First-principles data

With HSE06, we obtain for ScPd$_{5}$Ag$_{2}$ (I4/mmm, tetragonal) (remark: doubtful) a density of states within about 0.2 eV of the Fermi energy of 0.247 states/eV per atom.
Calculations on CaMgCu$_{2}$P$_{2}$ (P$\bar{3}$m1, trigonal) with LDA yield a density of states within about 0.2 eV of the Fermi energy of 0.097 states/eV per atom.
Calculations on the (010) Mg$_{5}$Rh$_{6}$Te surface (Cmmm, orthorhombic) (6.6 Å film) with PBEsol yield a density of states within about 0.2 eV of the Fermi energy of 0.603 states/eV per atom.
With r²SCAN, we obtain for W4Cr5 (I4/mmm) a density of states within about 0.2 eV of the Fermi energy of 0.517 states/eV per atom.
With HSE06, we obtain for InAl$_{5}$ (P4/mmm, tetragonal) a density of states within about 0.2 eV of the Fermi energy of 0.369 states/eV per atom.
Calculations on the (100) Hf$_{2}$TaMoSi$_{2}$ surface (Pmn2$_{1}$, orthorhombic) (3.5 Å film) with HSE06 yield a density of states within about 0.2 eV of the Fermi energy of 0.628 states/eV per atom.
With HSEsol, we obtain for the (010) surface of CoNiB (Fdd2) (4.6 Å film) a density of states within about 0.2 eV of the Fermi energy of 0.230 states/eV per atom, a spin polarization near the Fermi level of 10.12 % and a largest local magnetic moment (spin contribution) of 1.509 μB.
Calculations on the (11$\bar{2}$0) Co$_{4}$PtNi$_{2}$ surface (R3m, rhombohedral) (5.1 Å film) with r²SCAN yield a density of states within about 0.2 eV of the Fermi energy of 0.866 states/eV per atom, a spin polarization near the Fermi level of -59.80 % and a largest local magnetic moment (spin contribution) of 2.142 μB.
Calculations on WMoPd$_{4}$ (P4/mmm, tetragonal) with HSE06 yield a density of states within about 0.2 eV of the Fermi energy of 0.650 states/eV per atom.
With HISS, we obtain for the (100) B11 TiAu surface (6.6 Å film) a density of states within about 0.2 eV of the Fermi energy of 0.590 states/eV per atom.
Calculations on MgScNi (P$\bar{6}$2m, hexagonal) with r²SCAN yield a density of states within about 0.2 eV of the Fermi energy of 0.866 states/eV per atom.
Calculations on the (100) UAsTe surface (P4/nmm, tetragonal) (4.1 Å film) with SCAN+rVV10 (remark: doubtful: the cells may be in different spin or electronic states, so their differences needn't come from the stated change) yield a density of states within about 0.2 eV of the Fermi energy of 2.902 states/eV per atom and a spin polarization near the Fermi level of 99.64 %.